Simulation summary

According to r2SCAN + a Boltzmann size-effect model, tetragonal Zr2Si (I4/mcm) ((111) surface orientation, [10-1] transport direction, no grain boundaries, purely diffuse surface scattering) (remark: not checked against measurements; its bulk resistivity comes from a calculation that missed its lab check) has an electrical resistivity as a 5 nm thin film at 295 K of 47.7 micro-ohm cm, an electrical resistivity as a 10 nm thin film at 295 K of 36.3 micro-ohm cm and an electrical resistivity as a 20 nm thin film at 295 K of 29.9 micro-ohm cm.
At the RPBE level, Pt_n (n = 4) on O-precovered Ru(0001) (¼ ML O in hcp hollows, 2×2 periodicity) (without surface reaction) (remark: the same calculation in r2SCAN+rVV10 missed its lab check; a larger cell may hold a lower, longer shape; rests on an intact structure that is metastable against reacting with the surface) shows an energy of the heaped or upright form less the flat-lying form of 0.52 eV.
At the GGA-PBEsol level, Sr4Ti3O10 (Ruddlesden-Popper) ((001) film clamped to the lattice of SrMoO3, space group Aea2, the ideal Ruddlesden-Popper cell's axes a ≤ b) (remark: not checked against measurements) shows a cell length a of 3.951 Å, a b of 3.951 Å, a unit-cell dimension c of 27.676 Å, a volume per f.u. of 216.02 Å3 and an average cation–anion–cation bond angle between linked octahedra of 172.7 deg.
At the rev-vdW-DF2//r2SCAN+rVV10 level, RuCp2 adsorbed on fluorinated β-Ga2O3(010), with 2.9 terminal F and 8.7 bridging F per nm² (coverage 0.73 per nm², intact) (remark: not checked against measurements; the surface is metastable, as it has a lower form; a bond of the surface opens) shows an adsorbate binding energy E_b (more negative = stronger binding) of -1.32 eV.
According to optB88-vdW//rev-vdW-DF2, HCHO* → HCO* + H* on the Si-terminated Mo3Si(110) surface (remark: not checked against measurements) has a ΔE_rxn (species adsorbed separately) of 0.45 eV.
At the CCSD(T)//ωB97X-D3(BJ) level, MoOCl4 + HI → Mo(OH)Cl4I (addition, gas phase) (remark: not checked against measurements) shows a H(products) − H(reactants) at 298 K of 84.5 kJ mol⁻¹.
At the r²SCAN level, an In atom (bonded to 6 O; 2.44 Å from the defect) at interstitial H (charge +1; as a hydroxyl; nearest metals In at 2.4 Å, In at 2.4 Å, In at 2.8 Å, In at 2.9 Å and In at 3.3 Å) in In2O3 in the amorphous state (remark: such values missed their lab check, which had only other elements; a learned potential made the glass) shows a nuclear quadrupole interaction constant C_Q(¹¹⁵In) of -103 MHz and an EFG asymmetry parameter η of 0.52.
At the HSE06 on r2SCAN+rVV10 geometries level, polar orthorhombic (Pca21) HfO2 with Ca on 3.12% of the cation sites and compensating vacancies on 1.56% of the O sites ((111) film at -3% biaxial strain, one quasi-random Hf31CaO63 cell, uniform polarization reversal with the polar and spacer layers swapping roles) (remark: not checked against measurements) shows a ferroelectric switching barrier of 32.5 meV per formula unit.
According to ωB97M-V/SMD//B3LYP-D4, the aqueous cleavage of the Si-N bond of Si(NH2)(OH)2-N(SiH3)2 (a cluster model of silicon nitride) by H3PO4 (3 further explicit waters, etchant at 1 mol/L, associative path) (remark: this method missed its lab check; probably overstates the barrier, as another protonated group would leave first; ωB97M-V's Si-N barriers are far below those from measured etch rates) has a ΔE‡_elec(gas) contribution to ΔG‡ (25 °C) of 45.5 kJ mol⁻¹, an implicit-solvent correction to the activation free energy at 25 °C of 7.9 kJ mol⁻¹, a zero-point vibrational energy (ZPVE) contribution to the Gibbs energy of activation at 25 °C of -9.0 kJ mol⁻¹, a thermal enthalpy component of the free energy barrier at 25 °C of -2.7 kJ mol⁻¹ and an entropic contribution (−TΔS‡) to the Gibbs free energy of activation at 25 °C of 6.3 kJ mol⁻¹.
At the rev-vdW-DF2//r2SCAN+rVV10 level, the reaction O(surface) + Cl2(g) → 2 Cl(surface) + 1/2 O2(g) on initially bare m-HfO2(-111) at an oxygen replacement density of 3.1 nm⁻², with 2 Cl taking the place of each O (in-plane supercell area: 1.31 nm2) (remark: not checked against measurements) shows a mean ΔE_rxn from zero up to this coverage of -0.83 eV.
At the r2SCAN+rVV10//rev-vdW-DF2 level, an adlayer of NH3 on Mo(110) (1.12 nm² cell) shows a mean adsorption energy per adsorbate at 0.9 per nm² (negative values mean binding) of -1.21 eV, a mean adsorption energy per adsorbate at 3.6 per nm² (negative values mean binding) of -1.05 eV, a mean adsorption energy per adsorbate at 5.3 per nm² (negative values mean binding) of -0.89 eV and a mean adsorption energy per adsorbate at 7.1 per nm² (negative values mean binding) of -0.76 eV.
According to HSE06 on r2SCAN geometries, an O atom (bonded to 2 In and 2 Zn; 2.80 Å from the defect) (the lower in coupling of 2 such) at an O vacancy (charge +2; the missing O was bonded to 1 Ga and 3 Zn; nearest metals Ga at 1.8 Å, Zn at 2.0 Å, Zn at 2.2 Å, Zn at 2.7 Å and In at 3.6 Å) in amorphous 2:1:2 indium-gallium-zinc oxide (remark: such values missed their lab check; a learned potential made the glass) has a ¹⁷O QCC (C_Q) of 1.53 MHz.
At the ωB97X-D3(BJ) level, gaseous Si(CH2Ph)(OMe)3 (name: (benzyl)trimethoxysilane) shows a center–ligand internuclear distance R(Si–C) of 1.863 Å, a center-to-ligand d_min(Si–O) of 1.635 Å, a longest Si(center)–O(ligand) distance of 1.645 Å, a smallest ∠(C–Si–O) of 107 deg, a largest C–Si–O bond angle of 113 deg and a smallest oxygen–silicon–oxygen angle of 106 deg.
At the PBE0-D3(BJ)/SMD//B3LYP-D4 level, the reaction of H3PO4 with Ge(SiH3)(OH)2–SiH3 (model compound for SiGe) that cleaves the Ge–Si linkage in aqueous solution (3 extra explicit H2O, [etchant] = 1 M, direct route, no adduct) (remark: this method missed its lab check) shows a Gibbs energy change ΔG for forming the prereaction complex from the separated reactants at 25 °C of 6.1 kJ mol⁻¹, a ΔG of the intermediate vs. separated reactants (bond broken, new group bound to the center, 25 °C) of 141.8 kJ mol⁻¹, a ΔG(TS2, 2 H transfers) vs. separated reactants at 25 °C of 144.2 kJ mol⁻¹ and a product-complex free energy at 25 °C, referenced to the free reactants of -1.5 kJ mol⁻¹.
According to PBEsol ΔSCF on HSE06 geometries, an O atom (bonded to 4 Zn at 1.94 to 2.03 Å; 1.8 Å into the amorphous InGaZn4O7 from the interface) in a stack of amorphous Al2O3 on amorphous InGaZn4O7 (remark: atoms' shifts narrowly missed their lab check; one small model of the interface) has an O 1s XPS peak shift towards higher binding energy from the average position inside the amorphous InGaZn4O7 of 0.98 eV, a ΔE_B(O 1s, initial state) relative to the amorphous InGaZn4O7 interior mean of 0.86 eV and an O 1s final-state shift vs. the mean BE inside the a-InGaZn4O7 layer of 0.12 eV.
At the transition-state theory on r2SCAN+rVV10 level, the reaction Zn(CH3)2(g) → ZnCH3* + CH3* (dissociative adsorption; ZnCH3 goes to the P atom and CH3 to the In atom) at two bonded surface atoms (bare In and bare P) on clean InP(110) (1.47 nm² cell) (remark: this method missed its lab check on barriers) shows a common logarithm of the barrier-crossing frequency per free site, in s⁻¹, from the gas at 1 Torr and 700 °C of 4.4, a log10 of the surface reaction rate constant in s⁻¹, starting from the adsorbed state, at 400 °C of 9.6, a log10 of the surface reaction rate constant in s⁻¹, starting from the adsorbed state, at 550 °C of 10.2 and a log10 of the surface reaction rate constant in s⁻¹, starting from the adsorbed state, at 700 °C of 10.6.